F-covered Cu(111) at a coverage of 6.1 F atoms/nm², starting from the clean surface (0.66 nm^2 surface supercell) was studied in r2SCAN+rVV10 (remark: from a provisional projection), where its mean ICOHP per F–Cu bond for F adsorbed in an fcc hollow and coordinated to 3 Cu equals -1.07 eV and its average order of the F–Cu bonds as given by ICOBI for added fluorine occupying an fcc hollow and attached to 3 Cu equals 0.11.